Computed values

PW91 run on L12 AuCu3 finished: DOS within ~0.2 eV of E_F = 0.262 states/eV per atom
RPBE run on hexagonal Be (beryllium) (P6_3/mmc, hexagonal) finished: DOS within ~0.2 eV of E_F = 0.047 states/eV per atom
PBEsol run on tetragonal Ta3W2Al5 (P4/mmm, tetragonal) finished: DOS within ~0.2 eV of E_F = 0.572 states/eV per atom
MS2 run on tetragonal SrSi2Ge (P4/mmm, tetragonal), at 0.5 GPa (remark: doubtful) finished: DOS within ~0.2 eV of E_F = 0.260 states/eV per atom, Fermi-surface average of v_F = 6.410 10⁵ m/s
r2SCAN run on Ni (Fm-3m) finished: DOS within ~0.2 eV of E_F = 1.273 states/eV per atom, Fermi-surface average of v_F = 3.439 10⁵ m/s, spin polarization near the Fermi level = -77.54 %, G_H = 107.1 GPa, VRH Young's modulus = 276.4 GPa, c11 = 310.8 GPa [measured: shear modulus = 80 GPa, Young's modulus = 207 GPa (fcc, average), C11 = 250 GPa (single crystal, 298 K, demagnetised)]
PBE run on cubic PtSi (platinum silicide) (Fm-3m, cubic) finished: DOS within ~0.2 eV of E_F = 0.429 states/eV per atom, Fermi-surface average of v_F = 9.271 10⁵ m/s, G_H = 26.81 GPa, VRH Young's modulus = 76.30 GPa, ΔE (vs. Pnma phase) = 338.0 meV atom⁻¹, ν_H = 0.423
optB88-vdW run on tetragonal ZrRu2N3 (I4/mmm, tetragonal), on the lattice of ZrNb2N3 finished: DOS within ~0.2 eV of E_F = 0.632 states/eV per atom, spin polarization near the Fermi level = -25.39 %, maximum site-projected spin moment = 0.569 μ_B
rev-vdW-DF2 run on ZrNbCN (R3m) finished: DOS within ~0.2 eV of E_F = 0.323 states/eV per atom, Fermi-surface average of v_F = 6.804 10⁵ m/s
r2SCAN run on orthorhombic HfTaTiO6 (Imm2, orthorhombic) finished: DOS within ~0.2 eV of E_F = 0.508 states/eV per atom, spin polarization near the Fermi level = 99.66 %, maximum site-projected spin moment = 0.866 μ_B
WC run on orthorhombic FeCoPtNi (Pmmm, orthorhombic), +1.5% biaxial strain in the (001) plane finished: DOS within ~0.2 eV of E_F = 0.756 states/eV per atom, Fermi-surface average of v_F = 3.318 10⁵ m/s, spin polarization near the Fermi level = -55.23 %, maximum site-projected spin moment = 2.953 μ_B
SCAN run on tetragonal ordered Zr0.5Ti0.5N (P4/mmm, tetragonal), -0.5% biaxial strain in the (110) plane finished: DOS within ~0.2 eV of E_F = 0.390 states/eV per atom, Fermi-surface average of v_F = 7.764 10⁵ m/s
WC run on orthorhombic AuIn4 (Ccce, orthorhombic) finished: DOS within ~0.2 eV of E_F = 0.389 states/eV per atom
r2SCAN run on B2 WMo (Pm-3m) finished: DOS within ~0.2 eV of E_F = 0.472 states/eV per atom, Fermi-surface average of v_F = 6.458 10⁵ m/s
LDA run on Ti2VS4Se2, isolated sheet, on the lattice of Hf2VS4Se2 finished: DOS within ~0.2 eV of E_F = 0.539 states/eV per atom, spin polarization near the Fermi level = 88.92 %, maximum site-projected spin moment = 0.979 μ_B
PBEsol run on Pt6Ge2Si (P-6), -1.6% biaxial strain in the (11-20) plane finished: DOS within ~0.2 eV of E_F = 0.195 states/eV per atom, strain energy = 2.722 meV atom⁻¹, mean in-plane stress (negative in compression) = -1.735 GPa
r2SCAN+D3(BJ) run on tetragonal SrLaCuO4 (I4mm, tetragonal) finished: DOS within ~0.2 eV of E_F = 0.262 states/eV per atom
PBE run on tetragonal Fe6Cd2CN (P4/mmm, tetragonal) finished: DOS within ~0.2 eV of E_F = 1.017 states/eV per atom, spin polarization near the Fermi level = -62.16 %, maximum site-projected spin moment = 2.228 μ_B
WC run on Mn3Ru3AsP2 (P-6) finished: DOS within ~0.2 eV of E_F = 0.548 states/eV per atom, spin polarization near the Fermi level = -11.07 %, maximum site-projected spin moment = 3.398 μ_B
PBE run on tetragonal Fe6PtGe (P4/mmm, tetragonal), -2.4% uniaxial strain along [001] finished: DOS within ~0.2 eV of E_F = 0.750 states/eV per atom, spin polarization near the Fermi level = -30.77 %, maximum site-projected spin moment = 2.609 μ_B, strain energy = 1.017 meV atom⁻¹, longitudinal stress in uniaxial tension (+) or compression (−) = -1.127 GPa
PBEsol run on monoclinic Mo4FeNiB4 (C2/m, monoclinic) finished: DOS within ~0.2 eV of E_F = 0.453 states/eV per atom
PBEsol run on NiAs-type chromium monotelluride (P6_3/mmc, hexagonal) finished: DOS within ~0.2 eV of E_F = 0.545 states/eV per atom, spin polarization near the Fermi level = 45.61 %, maximum site-projected spin moment = 3.707 μ_B [measured: ordered moment = 2.45 μB (NiAs type, for Cr)]
PBEsol+D3 run on hexagonal Na4CaCS (P-6m2, hexagonal), +3% shear strain between [11-20] and [0001] (remark: doubtful) finished: DOS within ~0.2 eV of E_F = 0.123 states/eV per atom
revTPSS run on CoHgPb4 (I422) finished: DOS within ~0.2 eV of E_F = 0.711 states/eV per atom, spin polarization near the Fermi level = -40.89 %, maximum site-projected spin moment = 1.497 μ_B
LDA run on cubic W (tungsten) (Im-3m, cubic) finished: DOS within ~0.2 eV of E_F = 0.482 states/eV per atom, Fermi-surface average of v_F = 8.040 10⁵ m/s
LDA run on trigonal RuCoNiSi6 (P3m1, trigonal), -1.5% biaxial strain in the (0001) plane finished: DOS within ~0.2 eV of E_F = 0.376 states/eV per atom
PBE run on CuGaOTe (P3m1) finished: DOS within ~0.2 eV of E_F = 0.490 states/eV per atom, Fermi-surface average of v_F = 4.359 10⁵ m/s
LDA run on cubic VGe3 (Pm-3n, cubic), +2.4% uniaxial strain along [111] finished: DOS within ~0.2 eV of E_F = 0.680 states/eV per atom, spin polarization near the Fermi level = -26.17 %, maximum site-projected spin moment = 1.216 μ_B
MS2 run on rhombohedral TaMoCSi (R3m, rhombohedral), -0.8% biaxial strain in the (0001) plane finished: DOS within ~0.2 eV of E_F = 0.767 states/eV per atom, Fermi-surface average of v_F = 3.928 10⁵ m/s
r2SCAN+rVV10 run on Cu3Bi3Sn2 (P4mm), on the lattice of Cu3In3Sn2 (remark: doubtful) finished: DOS within ~0.2 eV of E_F = 0.447 states/eV per atom
PBE run on tetragonal TaRuCoAl (P4mm, tetragonal) finished: DOS within ~0.2 eV of E_F = 0.576 states/eV per atom, Fermi-surface average of v_F = 3.154 10⁵ m/s
r2SCAN run on B2 MgY (Pm-3m) finished: DOS within ~0.2 eV of E_F = 1.108 states/eV per atom, Fermi-surface average of v_F = 3.475 10⁵ m/s
PBEsol run on orthorhombic TiWSi4 (Amm2, orthorhombic), +2% uniaxial strain along [100], other dimensions held finished: DOS within ~0.2 eV of E_F = 0.525 states/eV per atom, strain energy = 4.052 meV atom⁻¹, longitudinal stress in uniaxial tension (+) or compression (−) = 4.726 GPa